polar orthorhombic (Pca2_1) ZrO₂, Mg on 3.12% of cation sites, compensating O vacancies on 1.56% of O sites, uncompensated O vacancies on 3.12% of O sites, fully relaxed (zero stress), one Zr₃₁MgO₆₁ SQS realization, single ferroelectric domain, Voigt axes 1 ∥ long lattice vector and 3 ∥ P counted from fluorite
functional: DFT-r2SCAN
remark: not checked against measurements; functionals disagree widely
piezoelectric constant e33: -1.26 C/m²

wurtzite GaN with Be on 16.7% of the cation sites and Hf on 16.7% of the cation sites, stress-free, one quasi-random Ga32Be8Hf8N48 cell, single domain
functional: DFT-PBEsol
remark: not checked against measurements
piezoelectric constant e33: 1.96 C/m²
piezoelectric constant e31: -0.55 C/m²
piezoelectric constant e15: -0.21 C/m²
piezoelectric stress constant e31,f of a clamped thin film: -1.42 C/m²

charge-compensated Gd/Ge co-doped polar orthorhombic Hf₀.₅Zr₀.₅O₂ (Pca2_1) with Gd on 6.25% and Ge on 3.12% of cation sites and vacancies on 1.56% of O sites, fully relaxed (zero stress), one Zr₁₅Hf₁₄Gd₂GeO₆₃ SQS realization, single ferroelectric domain, Voigt axes 1 ∥ long lattice vector and 3 ∥ P counted from fluorite
functional: r2SCAN+rVV10
remark: not checked against measurements; functionals disagree widely
piezoelectric constant e33: -1.15 C/m²

Pca2₁ HfO₂ with 12.5% La on cation sites and compensating vacancies on 3.12% of O sites, dopants filling adjacent cation planes perpendicular to the b axis in turn, σ = 0, Hf₂₈La₄O₆₂ simulation cell, monodomain, direction 1 = longest axis, direction 3 = +P defined from the fluorite structure
functional: DFT-HSE06
remark: not checked against measurements
piezoelectric constant e33: -1.43 C/m²
piezoelectric constant e31: -1.71 C/m²
piezoelectric constant e32: -1.49 C/m²
piezoelectric constant e15: -0.39 C/m²
piezoelectric constant e24: 0.31 C/m²